At the HSE06 level, the nitrogen dangling bond backed by two silicon atoms in the vicinity of the interface between a nitrided SiO2 film and (110)-oriented silicon (located in Si, interface 2 at a distance of 0.2 Å) (remark: one site in one model; the defect moves or rebonds away from this site; this method failed its lab check) shows a vertical charge transition level above the Si VBM (charge +1 → 0) of 0.82 eV, a reorganization energy in the final charge state, q = +1 → 0 of 0.23 eV, a vertical charge transition level above the Si VBM (charge 0 → +1) of 0.13 eV, a reorganization energy in the final charge state, q = 0 → +1 of 0.46 eV and a ΔQ between the relaxed geometries of charge states +1 and 0 of 2.8 amu^½ Å.

At the rev-vdW-DF2 level, Ru(0001) slab with adsorbed atomic Al (remark: this method missed its lab check) shows a formation energy relative to Al(s) of -0.83 eV.

According to RPBE ΔSCF on r2SCAN+rVV10 geometries, a Ru atom (bonded to 7 C) of gaseous tricarbonyl(1,3-cyclohexadiene)ruthenium (Ru(chd)(CO)3) (isolated gas-phase molecule) (remark: its lab check passed, but lacked some of these elements; less sure for a transition metal in a compound) has a core-level Ru 3d5/2 binding-energy shift (relative to Ru bonded to 10 C in gaseous RuCp2) of 1.57 eV.

At the HSE06 on r2SCAN geometries level, a Zn atom (bonded to 4 O; 3.17 Å from the defect) at an O vacancy (charge +2; the missing O was bonded to 1 In and 3 Zn; nearest metals In at 2.1 Å, Zn at 2.3 Å, Zn at 2.7 Å, Zn at 3.1 Å and Zn at 3.2 Å) in non-crystalline In-Zn oxide of metal composition In:Zn = 1:3 (remark: such values missed their lab check; a learned potential made the glass) shows a ⁶⁷Zn quadrupole coupling constant (C_Q) of -31.9 MHz.

At the PBEsol (partly with r2SCAN force constants) + T-matrix and Boltzmann transport level, Sn on Al's site in AlSb (F-43m) (charge +1, no free-carrier scattering, 1e20 defects/cm³) (remark: the same calculation in r2SCAN missed its lab check on dopants that give free carriers; the defect's scattering is probably a little low) shows a mean phonon-defect scattering rate τ⁻¹ at 0.5 THz from the force-constant perturbation VK alone of 0.0043 ns⁻¹, a mean phonon-defect scattering rate τ⁻¹ at 1 THz from the force-constant perturbation VK alone of 0.13 ns⁻¹, a mean phonon-defect scattering rate τ⁻¹ at 1.5 THz from the force-constant perturbation VK alone of 3.3 ns⁻¹, a mean phonon-defect scattering rate τ⁻¹ at 2 THz from the force-constant perturbation VK alone of 15 ns⁻¹ and a mean phonon-defect scattering rate τ⁻¹ at 3 THz from the force-constant perturbation VK alone of 2.6 ns⁻¹.

At the rev-vdW-DF2 level, Br in place of one W atom in the top plane of the W(110) surface (Br relaxes off the site) shows a h_Br above the clean-surface top atomic plane of 1.65 Å, a Δr(Br) relative to the lattice site of 2.06 Å, a Br–W nearest-neighbour distance of 2.61 Å, a Br Bader charge of -0.52 e and a greatest distance moved by a host atom of 0.09 Å.

At the r2SCAN ΔSCF on r2SCAN+rVV10 geometries level, a surface Al atom (bonded to 6 Ni and 3 Al, and to N of the adsorbate; 0.2 Å above the adsorbate-free surface's top heavy atom) beside intact adsorbed SiH3(NEt2) on bare NiAl(110) (coverage 1.08 per nm²) (remark: its lab check passed, but had no case like this) shows an Al 2p3/2 BE shift from the substrate signal of 0.45 eV, an Al 2p3/2 BE shift from the substrate line (initial-state part only) of 0.54 eV and a final-state relaxation term in BE(Al 2p3/2) − BE(substrate Al 2p3/2) of -0.09 eV.

At the HISS level, a regular Si-Si bond near the interface of Si4O5N2 on Si(001) (1.0 Å into the Si from interface 1, total charge 0, reaction: Si-Si + NH3 → Si-NH2 + H-Si) (remark: one path at one site in one model; not checked against measurements) shows a forward activation energy of 2.58 eV, an ETS − EFS of 1.88 eV and a reaction energy (negative = exothermic) of 0.70 eV.

According to scalar-relativistic ωB97M-V, an isolated pair of neutral Ar and I atoms (lowest electronic state found, head-on collision, by centre-of-mass energy) (remark: not checked against measurements) has a minimum interatomic separation R_min in a collision at 1 eV of 2.502 Å, a minimum interatomic separation R_min in a collision at 3 eV of 2.192 Å, a minimum interatomic separation R_min in a collision at 10 eV of 1.829 Å, a minimum interatomic separation R_min in a collision at 30 eV of 1.494 Å, a minimum interatomic separation R_min in a collision at 100 eV of 1.163 Å and a minimum interatomic separation R_min in a collision at 300 eV of 0.863 Å.

According to r2SCAN ΔSCF, hydrogen in an interstitial position paired with a substitutional carbon impurity at the oxygen site in cubic indium(III) oxide (charge +1, atom: In with 1 C at 2.09 Å and 5 O at 2.11 to 2.57 Å, 2.1 Å from the defect) (remark: such values missed their lab check, which had only other elements) has an indium 3d core-electron binding energy minus its value at the same site in the defect-free lattice of 0.02 eV, an In 3d core-level shift with respect to the site-averaged pristine bulk value of 0.04 eV, an initial-state contribution to the In 3d core-level shift relative to the same site in the perfect crystal of 0.28 eV and a ΔEB(In 3d) due to final-state effects (vs. the same site in the pristine host) of -0.26 eV.

At the rev-vdW-DF2 level, Ir(111) with adsorbed CH2C(CH2)O shows a d_min(C–Ir), adsorbate C to surface Ir of 2.15 Å, a d_min(O–Ir), adsorbate O to surface Ir of 2.07 Å, an intramolecular C–H bond length of the adsorbed species of 1.09 Å, an intramolecular C–C bond length of the adsorbed species of 1.46 Å and an intramolecular C–O bond length of the adsorbed species of 1.32 Å.

At the r2SCAN level, an O atom (bonded to 1 In and 2 Ga; 3.47 Å from the defect) at interstitial H (charge -1; as H on metal; nearest metals In at 1.8 Å, Ga at 1.9 Å, Ga at 3.2 Å, In at 3.3 Å and Ga at 3.7 Å) in non-crystalline In-Ga oxide of metal composition In:Ga = 1:2 (remark: not checked against measurements; a learned potential made the glass; usually not the lowest form at this charge; without the cell's charged background, about 0.2 eV higher per unit of positive charge; with the core hole its sign may differ) shows an initial-state chemical shift of the O 1s binding energy from its mean in the defect-free film of 0.42 eV and a defect-induced initial-state shift in the O 1s binding energy of the same atom of -0.07 eV.

According to r2SCAN+rVV10, a 6-atom Rh cluster on bare θ-TaN(0001), ending in Ta (unreacted with the surface) (remark: this method missed its lab check; a larger cell may hold a lower, longer shape; the program warned about an electronic state; the slab's magnetism may be an artefact) has an energy of the heaped or upright form less the flat-lying form of 4.07 eV.

According to RPBE, tetragonal tungsten disilicide has a unit-cell edge length a of 3.243 Å and a unit-cell edge length c of 7.898 Å. As measured, it has a = 3.21 Å (MoSi2 type).

At the PBE0-D3(BJ)//ωB97X-D3(BJ) level, the CoH2 + F⁻ channel of DEA to gaseous CoH2F (remark: not checked against measurements; a ground state's spin is unsure; a species has a lower, rearranged form) shows a thermodynamic threshold (T = 0 K) of -0.23 eV.

At the RPBE//rev-vdW-DF2 level, the reaction Al(N(CH3)2)(Cp)* → Al(N(CH3)2)* + (Cp)* on Al-terminated Al3Ta(110) (remark: this method puts whole depositions too far uphill) shows a ΔrE for separately adsorbed species of 0.51 eV.

At the r2SCAN+rVV10//rev-vdW-DF2 level, HCOOH(a) → HCO(a) + OH(a) on Rh(111) precovered with 6.0 × 10¹⁴ CO/cm² (A = 1.01 nm²) (remark: the same calculation in rev-vdW-DF2 missed its lab check on clean surfaces' barriers; the barrier may be too high, as the path starts above the reactants' lowest state; the slab's lower magnetic state isn't used; the clean surface's value is doubtful) shows a ΔEa,app (covered − clean), with gas-phase reference states of -0.03 eV.

According to rev-vdW-DF2 on r2SCAN+rVV10 geometries, one Br atom on free-standing monolayer h-BN with a four-atom hole (one N and its three neighbours) whose 6 rim atoms are replaced by O (remark: r2SCAN+rVV10 missed the one such barrier measured; partly strain, at r2SCAN+rVV10's lattice constant) has a transition-state energy for permeation relative to the free atom of 1.33 eV, an energy relative to ½ Br2 (at the transition state for passing through) of 2.57 eV and an energy relative to an adatom on the pristine sheet (at the transition state for passing through) of 1.92 eV.

At the RPBE//r2SCAN+rVV10 level, the reaction N-Ti(NMe2)3* + NH3 → N-Ti(NH2)(NMe2)2* + HNMe2 (co-reactant's ligand exchange; following N-H* + Ti(NMe2)4 → N-Ti(NMe2)3* + HNMe2; the grafted Ti is bonded to one NH of the surface) on β-Si3N4 (0001) surface with NH2 and NH densities of 6.0 and 6.0 nm⁻², respectively (surface supercell of 1.50 nm²) (remark: r2SCAN+rVV10 missed its lab check on barriers) shows an energy barrier measured from the adsorbed state of 0.78 eV, a TS energy vs. separated reactants of 1.01 eV and a ΔE‡_rev (adsorbed products) of 0.27 eV.

At the HSE06 (relaxed in HSE06) level, interstitial oxygen in amorphous indium zinc oxide (In:Zn = 1:5) (at a site where it rests at charge 0 as a peroxide ion, with O bonded to In at 2.13 Å, In at 2.44 Å, and O bonded to Zn at 1.97 Å, Zn at 2.07 Å, In at 2.22 Å) (remark: a learned potential made the glass; not checked against measurements, and a related check on crystals missed; one site in one model) shows an effective U parameter (correlation energy) of -1.07 eV.

At the r2SCAN + T-matrix and Boltzmann transport level, rhenium at a substitutional site in diamond-cubic germanium (Fd-3m, no. 227) (defects of charge -1 at 1 × 10²⁰ cm⁻³, no scattering by free electrons or holes) (remark: this method missed its lab check on dopants that give free carriers) shows a mean phonon-defect scattering rate τ⁻¹ at 0.5 THz from the force-constant perturbation VK alone of 0.010 ns⁻¹, a mean phonon-defect scattering rate τ⁻¹ at 1 THz from the force-constant perturbation VK alone of 0.19 ns⁻¹, a mean phonon-defect scattering rate τ⁻¹ at 1.5 THz from the force-constant perturbation VK alone of 1.7 ns⁻¹, a mean phonon-defect scattering rate τ⁻¹ at 2 THz from the force-constant perturbation VK alone of 27 ns⁻¹, a mean phonon-defect scattering rate τ⁻¹ at 3 THz from the force-constant perturbation VK alone of 22 ns⁻¹ and a mean phonon-defect scattering rate τ⁻¹ at 4 THz from the force-constant perturbation VK alone of 7.6 ns⁻¹.

At the ωB97M-V//ωB97X-D3(BJ) level, the gas-phase dissociative ionization e⁻ + GaMe3(NCMe) → GaMe2(NCMe)⁺ + CH3 + 2 e⁻ (NCMe: acetonitrile) (remark: not checked against measurements) shows a thermodynamic threshold (T = 0 K) of 7.94 eV.

According to TASK on r2SCAN geometries, Si3Ge in the P-4m2 structure with 12.5% Sb occupancy of the Ge sublattice (1.5×10²¹ cm⁻³) (ordered alloy, neutral dopants in a periodic supercell, undoped r2SCAN lattice parameters, without SOC) (remark: not checked against measurements) has an EF − EC (rigid-band approximation, undoped host at the same electron concentration) of 0.611 eV and a Fermi-level density of states N(EF) for the same number of electrons in rigid host bands of 6.1e+21 per eV per cm³.

According to transition-state theory on PBE0-D3(BJ), the gas-phase reaction HfCp2Cl2 + HF → HfCp2FCl + HCl (remark: not checked against measurements; the barrier from the reactants' complex may be much higher) has a log10 of the rate per molecule in s⁻¹ at a co-reactant partial pressure of 100 Pa and 200 °C of -0.2, a log10 of the rate per molecule in s⁻¹ at a co-reactant partial pressure of 100 Pa and 300 °C of 0.2 and a log10 of the rate per molecule in s⁻¹ at a co-reactant partial pressure of 100 Pa and 400 °C of 0.5.

At the harmonic transition-state theory on rev-vdW-DF2 level, the reaction AlH(Cp)* → AlH* + (Cp)* on Al/Sc-terminated Al3Sc(111) (remark: this method missed its lab check on barriers) shows a log10 kf(200 °C) in s⁻¹ of 6.9, a log10 kf(300 °C) in s⁻¹ of 7.9, a log10 kf(400 °C) in s⁻¹ of 8.7 and a log10 of the reverse reaction rate per site in s⁻¹ at unit coverages and 300 °C of 4.0.

According to RPBE//PBE0-D3(BJ), the gas-phase reaction TiF4 → TiF3 + F has a heat of reaction, ΔH, at 298 K of 568.6 kJ mol⁻¹.

According to r2SCAN on HSE06 geometries, a substitutional copper impurity at the silicon site in 4H-silicon carbide (P63mc, no. 186) (4H polytype, charge -2, spin 1/2, on the hexagonal site of Si, about Cs symmetry, nucleus: C with 3 Si at 1.82 to 1.85 Å and 1 Cu at 2.01 Å, 2.01 Å from the atom with the most spin, mean of 2 alike) has a net spin within the atom's Voronoi cell of 0.195 electrons.

At the ωB97M-V/SMD//B3LYP-D4 level, the combined attack of HF and H3O⁺ on a Sc(OH)F(H2O)-OSc(OH)2(H2O) cluster representing Sc2O3 with Sc–O bond rupture in aqueous medium (1 M pre-complexed etchant, +3 explicit H2O, new metal-ligand bond forms first) (remark: this method missed its lab check; the metal has fewer neighbors than in many solids, so may react far more easily than its film; the metal may hold too few waters; ωB97M-V's barriers on metals are below measured ones; forms with a further bridge, which can be much lower, were left out) shows a ΔG‡ component at 25 °C from the electronic energy in vacuum of 93.5 kJ mol⁻¹, a continuum solvation correction ΔΔG_solv to the free-energy barrier at 25 °C of -34.2 kJ mol⁻¹, a contribution of the zero-point energy change to the free energy of activation at 25 °C of -4.8 kJ mol⁻¹, a thermal enthalpy component of the free energy barrier at 25 °C of -1.0 kJ mol⁻¹ and an entropy term (-TΔS) of the free energy barrier at 25 °C of -0.8 kJ mol⁻¹.

According to scalar-relativistic r2SCAN, a two-atom system of uncharged Mn and Ga in free space (lowest-lying state found, taken as positive with the positive pole at Ga) has a dipole moment at R = 0.6 Å of -4.44 D, a dipole moment at R = 0.7 Å of -5.14 D, a dipole moment at R = 0.8 Å of -5.67 D, a dipole moment at R = 0.9 Å of -5.20 D, a dipole moment at R = 1 Å of -4.43 D and a dipole moment at R = 1.1 Å of -1.11 D.

At the harmonic transition-state theory on optB88-vdW//rev-vdW-DF2 level, Hf(NH2)I2* → HfI2* + NH2* on Hf/N-terminated HfN(100) (remark: the same calculation in rev-vdW-DF2 missed its lab check on barriers) shows a log10 kf(200 °C) in s⁻¹ of 1.7, a log10 kf(300 °C) in s⁻¹ of 3.6 and a log10 kf(400 °C) in s⁻¹ of 5.0.

According to ωB97M-V//ωB97X-D3(BJ), the reaction RuBr(g) → Ru(g) + Br(g) (remark: not checked against measurements; an atom's spin-orbit lowering may be too small) has a bond dissociation energy (BDE) at 0 K of 3.39 eV.

According to PBE0-D3(BJ)//ωB97X-D3(BJ), the gas-phase dissociative ionization e⁻ + CoHCl2 → CoCl2⁺ + H + 2 e⁻ (remark: not checked against measurements) has a thermodynamic threshold (T = 0 K) of 11.53 eV.